Task: estimate the MACE-MPA-0 (machine-learned potential) result for the (11-20) surface of Al4P2AsSb in P3m1 (4.0 Å thick film).
Answer: surface energy σ 0.52 J m⁻²

Q: What does DFT-HSE06 give for Au4Pt4Ti in Cm?
A: The enthalpy of formation is -0.34 eV/atom.

Q: What does OFR2 give for Th4N2Bi2SO in C222?
A: The conduction-band effective mass is 0.28 mₑ.

Q: What does GAM give for Na2K3I5 in Immm (remark: doubtful: it includes the strain energy of another functional's geometry)?
A: The enthalpy of formation is -1.42 eV/atom.